- O2Zr (P42/nmc), decohesion between adjacent (100) planes, tetragonal polymorph, symmetric Zr+O termination, cut at an interlayer spacing of 1.80 Å: r²SCAN density of broken bonds 21.2 per nm², longitudinal elastic stiffness along the plane's normal 375 GPa
- GaNi (Pm-3m), decohesion between adjacent (100) planes, split across an interplanar gap of 1.44 Å, exposing gallium on one face and nickel on the opposite face: r²SCAN density of broken bonds 72.4 per nm², longitudinal elastic stiffness along the plane's normal 202 GPa